Calculated properties

Task: estimate the r²SCAN result for an O atom (bonded to 1 In and 2 Ga; to 1 In, 2 Ga and 1 Zn without the defect; 2.49 Å from the defect) at an O vacancy (charge 0; the missing O was bonded to 2 In, 1 Ga and 1 Zn; nearest metals In at 2.0 Å, In at 2.1 Å, Ga at 2.4 Å, Zn at 2.4 Å and In at 3.2 Å) in amorphous InGaZnO4 (remark: such values missed their lab check; a learned potential made the glass).
Answer: C_Q(¹⁷O) 4.24 MHz and η (EFG) 0.55

Task: estimate the LAK on r²SCAN geometries result for an O atom (of a hydroxyl; neighbours Zn at 2.04 Å (which has 4 O), In at 2.20 Å (6 O), Zn at 2.25 Å (4 O); H at 0.965 Å; 0.97 Å from the defect) at interstitial H (charge +1; as a hydroxyl; nearest metals Zn at 2.6 Å, In at 2.7 Å, Zn at 2.8 Å, In at 2.9 Å and In at 3.2 Å) in a-In-Zn-O (cation ratio In:Zn = 5:1) (remark: such values missed their lab check; a learned potential made the glass).
Answer: C_Q(¹⁷O) -6.79 MHz and η (EFG) 0.49

Q: What does r²SCAN give for an O atom (bonded to 1 In and 3 Zn; 3.08 Å from the defect) at an O vacancy holding one H (charge +1; as H on metal; the missing O was bonded to 2 In and 2 Zn; nearest metals Zn at 1.8 Å, In at 2.2 Å, In at 2.4 Å, Zn at 2.6 Å and Zn at 3.0 Å) in a-In-Zn-O (cation ratio In:Zn = 1:3) (remark: such values missed their lab check; a learned potential made the glass)?
A: The C_Q(¹⁷O) is 2.50 MHz and the η (EFG) is 0.76.

Q: What does LAK on r²SCAN geometries give for an O atom (bonded to 1 In, 1 Ga and 1 Zn at 1.87 to 2.19 Å) in amorphous oxide with a metal composition of In:Ga:Zn = 2:2:1 (pristine, quenched model 4) (remark: such values missed their lab check; a learned potential made the glass)?
A: The C_Q(¹⁷O) is 4.03 MHz.

Task: estimate the HSE06 on r²SCAN geometries result for an O atom (bonded to 4 In at 2.08 to 2.32 Å) in a-In-Ga-O (cation ratio In:Ga = 2:1) (pristine, quenched model 2) (remark: such values missed their lab check; a learned potential made the glass).
Answer: C_Q(¹⁷O) -2.30 MHz

Task: estimate the r²SCAN result for an O atom (bonded to 4 Zn at 1.86 to 2.36 Å) in amorphous oxide with a metal composition of In:Ga:Zn = 1:1:4 (pristine, quenched model 2) (remark: such values missed their lab check; a learned potential made the glass).
Answer: C_Q(¹⁷O) -2.36 MHz and η (EFG) 0.74

Task: estimate the r²SCAN result for an O atom (bonded to 2 Ga and 1 Zn; 2.66 Å from the defect) at interstitial H (charge -1; as H on metal; nearest metals Ga at 1.7 Å, Ga at 1.7 Å, Ga at 2.8 Å, Ga at 3.1 Å and Zn at 3.3 Å) in amorphous oxide with a metal composition of In:Ga:Zn = 2:1:1 (remark: such values missed their lab check; a learned potential made the glass; usually not the lowest form at this charge; the sign means little, as η is near 1).
Answer: C_Q(¹⁷O) -4.73 MHz and η (EFG) 0.99

Q: What does r²SCAN give for an O atom (bonded to 1 In, 2 Ga and 1 Zn; 3.40 Å from the defect) at an O vacancy holding one H (charge +1; as H on metal; the missing O was bonded to 2 In and 1 Zn; nearest metals In at 1.8 Å, Zn at 1.9 Å, In at 2.1 Å, In at 3.3 Å and Zn at 3.4 Å) in amorphous oxide with a metal composition of In:Ga:Zn = 3:1:1 (remark: such values missed their lab check; a learned potential made the glass; includes a lasting rearrangement of the glass)?
A: The C_Q(¹⁷O) is -2.22 MHz and the η (EFG) is 0.44.

Task: estimate the HSE06 on r²SCAN geometries result for an O atom (bonded to 2 In and 2 Ga at 1.85 to 2.60 Å) in a-In-Ga-O (cation ratio In:Ga = 3:1) (pristine, quenched model 4) (remark: such values missed their lab check; a learned potential made the glass).
Answer: C_Q(¹⁷O) 2.92 MHz

Task: estimate the HSE06 on r²SCAN geometries result for an O atom (bonded to 2 In and 2 Zn; 3.21 Å from the defect) (the lower in coupling of 2 such) at an O vacancy holding one H (charge -1; as H on metal; the missing O was bonded to 4 In; nearest metals In at 1.9 Å, In at 2.2 Å, In at 2.3 Å, In at 2.7 Å and Zn at 2.9 Å) in a-In-Zn-O (cation ratio In:Zn = 1:2) (remark: such values missed their lab check; a learned potential made the glass; it may ionize in a larger cell; metals trap two of the electrons, and in HSE06 such forms are almost never as stable as charge +1; the sign means little, as η is near 1).
Answer: C_Q(¹⁷O) -1.59 MHz

Task: estimate the HSE06 on r²SCAN geometries result for an O atom (bonded to 2 Ga and 1 Zn; 3.21 Å from the defect) at an O vacancy (charge +2; the missing O was bonded to 2 In and 2 Zn; nearest metals Zn at 1.7 Å, In at 2.6 Å, Ga at 3.0 Å, Zn at 3.1 Å and Zn at 3.2 Å) in amorphous In-Ga-Zn oxide (In:Ga:Zn = 1:1:2) (remark: such values missed their lab check; a learned potential made the glass; includes a lasting rearrangement of the glass).
Answer: C_Q(¹⁷O) 4.92 MHz

Task: estimate the HSE06 on r²SCAN geometries result for an O atom (bonded to 2 Ga and 2 Zn; 2.67 Å from the defect) at an O vacancy holding one H (charge +1; as H on metal; the missing O was bonded to 3 Ga and 1 Zn; nearest metals Ga at 1.8 Å, Ga at 2.2 Å, Ga at 2.3 Å, Zn at 2.3 Å and Ga at 2.9 Å) in amorphous oxide with a metal composition of In:Ga:Zn = 1:3:2 (remark: such values missed their lab check; a learned potential made the glass).
Answer: C_Q(¹⁷O) 2.86 MHz

Q: What does HSE06 on r²SCAN geometries give for an O atom (bonded to 3 In; to 3 In and 1 Ga without the defect; 2.59 Å from the defect) at interstitial H (charge -1; as a hydroxyl; nearest metals Ga at 2.4 Å, Ga at 2.5 Å, In at 2.7 Å, In at 2.7 Å and Ga at 2.7 Å) in a-In-Ga-O (cation ratio In:Ga = 1:1) (remark: such values missed their lab check; a learned potential made the glass; metals trap two of the electrons, and in HSE06 such forms are almost never as stable as charge +1; includes a lasting rearrangement of the glass)?
A: The C_Q(¹⁷O) is 4.01 MHz.